crystal	space group	functional	ΔE_f [eV/atom]
Y3Mg2Ir2PtZn	Amm2	r2SCAN	-0.82